Computed values

Compound, Symmetry, Functional, C44 [GPa], C55 [GPa], C66 [GPa]
SrMgAl₂Sn, "Imm2, No. 44", DFT (r2SCAN), 27.7, 31.9, 26.6